Simulation summary

MnP-type NiSi, (001) facet, 8.3 Å thick; r2SCAN meta-GGA; DOS near EF (about ±0.2 eV) 0.434 states/eV per atom
MnP-type RhGe; DFT (PBE); DOS near EF (about ±0.2 eV) 0.486 states/eV per atom
orthorhombic NbMo5 [Cmmm, #65], (010) facet, 6.7 Å thick; DFT (PBE); DOS near EF (about ±0.2 eV) 0.948 states/eV per atom
trigonal PtTe2 [P-3m1, #164]; DFT (PBEsol); DOS near EF (about ±0.2 eV) 0.431 states/eV per atom
monoclinic ordered NiGe0.5Si0.5 [P21, #4], (100) facet, 4.6 Å thick; DFT (PBEsol); DOS near EF (about ±0.2 eV) 0.421 states/eV per atom
CoZnAsBr [R3m]; DFT (PBEsol); DOS near EF (about ±0.2 eV) 0.345 states/eV per atom; ⟨vF⟩ 3.600 10⁵ m/s
trigonal PdTeSe [P3m1, #156]; BLYP; DOS near EF (about ±0.2 eV) 0.435 states/eV per atom; ⟨vF⟩ 5.795 10⁵ m/s
MoCrSiGe [P21], (001) surface, 14.5 Å film; DFT (PBE) (remark: doubtful); DOS near EF (about ±0.2 eV) 0.667 states/eV per atom
tetragonal RuRhAl2 [P4/mmm, #123]; r2SCAN meta-GGA; DOS near EF (about ±0.2 eV) 0.359 states/eV per atom; ⟨vF⟩ 6.164 10⁵ m/s
α-Ti [P63/mmc], (10-10) surface, 12.7 Å film; DFT (PBEsol); DOS near EF (about ±0.2 eV) 1.587 states/eV per atom
BeAlB, (110) film, about 9 Å thick, with Tl for the outermost Al; DFT (PBE) (remark: doubtful); DOS near EF (about ±0.2 eV) 0.330 states/eV per atom
monoclinic FeNiB2 [P21/m, #11]; revPBE; DOS near EF (about ±0.2 eV) 0.380 states/eV per atom